First-principles data

We ran DFT-r2SCAN on a neutral phosphorus vacancy (next to 4 Ga) in Ga₇AlN₆P₂ in P3m1 (48-atom cell) and found that its density of states within about 0.4 eV of the Fermi energy is 0.083 states/eV per atom.
We ran r2SCAN+rVV10 on a neutral chromium vacancy (6-fold site) in copper chromium selenide CuCr₅Se₈ in I4̄m2 (28-atom cell) and found that its density of states within about 0.4 eV of the Fermi energy is 0.334 states/eV per atom, its degree of spin polarisation around EF is 67.66 %, its total spin moment per cell is 24.01 μB and its highest spin magnetic moment among all atomic sites is 3.224 μB.
We ran r2SCAN+SOC on an indium-for-zinc substitution in intermetallic ScHfRhZn in P4mm (1 in 8) and found that its density of states within about 0.4 eV of the Fermi energy is 0.594 states/eV per atom.
We ran OFR2 on a neutral boron interstitial defect in trititanium aluminide in I4/mmm (36-atom cell) and found that its density of states within about 0.4 eV of the Fermi energy is 1.023 states/eV per atom.
We ran GFN1-xTB (tight binding) on a neutral silicon-on-germanium antisite (site 1 of 3) in SnSi₇C₂Ge₆ in Imm2 (32-atom cell) (remark: doubtful: this method may have relaxed the cell to another structure than the given one) and found that its density of states within about 0.4 eV of the Fermi energy is 0.309 states/eV per atom.
We ran DFT-HSE06 on a neutral aluminum vacancy (site 2 of 3) in intermetallic Hf₂CoAl₈ in P4/mmm (33-atom cell) and found that its density of states within about 0.4 eV of the Fermi energy is 0.286 states/eV per atom.
When AuInSn in P42/mmc is calculated with DFT-HSE06, the density of states within about 0.4 eV of the Fermi energy is 0.292 states/eV per atom, the shear modulus (VRH average) is 18.19 GPa, the Hill Young's modulus EH is 50.19 GPa, the C11 is 92.37 GPa, the C12 is 63.39 GPa and the C13 is 54.82 GPa.
When the iron thallium oxide FeTlO₃ in R3̄ is calculated with MN15-L (remark: not the ground state), the density of states within about 0.4 eV of the Fermi energy is 0.244 states/eV per atom, the degree of spin polarisation around EF is 76.11 % and the highest spin magnetic moment among all atomic sites is 3.242 μB.
We ran DFT-r2SCAN on the yttrium copper silicide YCuSi in Pmmm and found that its density of states within about 0.4 eV of the Fermi energy is 0.452 states/eV per atom.
When an antimony-for-gold substitution (next to 9 Au and 3 Sn) in ζ′-Au₅Sn (1 in 20) is calculated with DFT (LDA) (remark: doubtful), the density of states within about 0.4 eV of the Fermi energy is 0.285 states/eV per atom.
When Ru₃Co₄Ge₂Si₂ in P3m1 is calculated with DFT-HSE06, the density of states within about 0.4 eV of the Fermi energy is 0.268 states/eV per atom, the degree of spin polarisation around EF is 3.73 % and the highest spin magnetic moment among all atomic sites is 2.196 μB.
We ran HSE06+D3(BJ) on a neutral Pt-on-Se antisite (site 3 of 4) in Pt5S5Se4Te in P3m1 (45-atom cell) and found that its density of states within about 0.4 eV of the Fermi energy is 0.139 states/eV per atom.
We ran r2SCAN+SOC on intermetallic MgTiOs₂ in Cmmm and found that its density of states within about 0.4 eV of the Fermi energy is 0.845 states/eV per atom.
We ran HISS on Cd substituting for Al in PtPdAgAl in P4mm (1 in 8) and found that its density of states within about 0.4 eV of the Fermi energy is 0.210 states/eV per atom.
When intermetallic LaPd₄Sn₂ in P4₂/mnm is calculated with BEEF-vdW, the density of states within about 0.4 eV of the Fermi energy is 0.599 states/eV per atom.
When an iron-for-cobalt substitution (site 1 of 2) in intermetallic NbWCo₆ in P6̄m2 (1 in 18) is calculated with HISS, the density of states within about 0.4 eV of the Fermi energy is 0.330 states/eV per atom.
When tungsten ditelluride in Pnma is calculated with r2SCAN+D3(BJ), the density of states within about 0.4 eV of the Fermi energy is 0.224 states/eV per atom.
When the strontium calcium platinum silicide Sr₂CaPt₇Si₂ in C2/m is calculated with DFT-PBEsol, the density of states within about 0.4 eV of the Fermi energy is 0.354 states/eV per atom.
When a platinum-for-gold substitution in intermetallic Nb₂Ru₂Au in P4/mbm (1 in 6) is calculated with DFT-r2SCAN, the density of states within about 0.4 eV of the Fermi energy is 0.586 states/eV per atom.
We ran DFT-r2SCAN on a nickel-for-palladium substitution in cobalt palladium nitride Co₃PdN in Pm3̄m (1 in 8) and found that its density of states within about 0.4 eV of the Fermi energy is 0.642 states/eV per atom, its degree of spin polarisation around EF is -76.37 %, its total spin moment per cell is 45.15 μB and its highest spin magnetic moment among all atomic sites is 1.788 μB.
When a neutral H interstitial in Sr2Zn3Al4Si in P-4m2 (30-atom cell) is calculated with DFT-HSE06, the density of states within about 0.4 eV of the Fermi energy is 0.257 states/eV per atom.
We ran N12 on α-tantalum hemicarbide and found that its density of states within about 0.4 eV of the Fermi energy is 0.291 states/eV per atom.
When intermetallic Mg₅Rh₆Bi in C2/m is calculated with DFT (LDA), the density of states within about 0.4 eV of the Fermi energy is 0.400 states/eV per atom.
When a scandium-for-tantalum substitution (next to 5 Se and 1 Te) in Ta₂W₂Se₇Te in Pm (1 in 4) is calculated with rVV10, the density of states within about 0.4 eV of the Fermi energy is 0.520 states/eV per atom.
We ran vdW-DF2 on the tantalum selenide Ta₂Se in P4/nmm and found that its density of states within about 0.4 eV of the Fermi energy is 0.634 states/eV per atom.
We ran N12 on intermetallic Ti₉Al₄Ga₂ in Cm and found that its density of states within about 0.4 eV of the Fermi energy is 1.024 states/eV per atom and its highest spin magnetic moment among all atomic sites is 0.006 μB.
We ran optPBE-vdW on a neutral oxygen interstitial defect in intermetallic Nb₂Pd₉Zn in P4/mmm (24-atom cell) (remark: doubtful: the average over energy may be far from the value at the Fermi level itself, and can even change the other way) and found that its density of states within about 0.4 eV of the Fermi energy is 0.416 states/eV per atom.
We ran TM on Ag substituting for Au (site 2 of 3) in La2Au4Ga3Al in C222 (1 in 12) and found that its density of states within about 0.4 eV of the Fermi energy is 0.502 states/eV per atom.
We ran vdW-DF-cx on a gold-for-nickel substitution (14-fold site) in dinickel germanide in P6₃/mmc (1 in 24) and found that its density of states within about 0.4 eV of the Fermi energy is 0.577 states/eV per atom.
We ran SOGGA on a lead-for-silver substitution in silver nickel telluride AgNiTe₂ in R3̄m (1 in 7) and found that its density of states within about 0.4 eV of the Fermi energy is 0.555 states/eV per atom.
When the yttrium rhodium gallium silicide YRh₂GaSi in P4/nmm is calculated with rev-vdW-DF2, the density of states within about 0.4 eV of the Fermi energy is 0.570 states/eV per atom.
When a neutral native carbon interstitial in VTiCN in R3m (32-atom cell) is calculated with DFT-r2SCAN, the density of states within about 0.4 eV of the Fermi energy is 0.419 states/eV per atom.